Computed values

wolframite-type indium vanadate, aluminum-on-indium substitution, substitution level 1/4; SOGGA11 (remark: doubtful: it includes the strain energy of another functional's geometry); energy of substitution: -2.75 eV
Cs₂OsCl₄Br₂ (space group I4/mmm, No. 139), neutral osmium vacancy, supercell size: 36 atoms, reference: pure elements; MACE-MPA-0 (machine-learned potential); formation energy E_f: 3.37 eV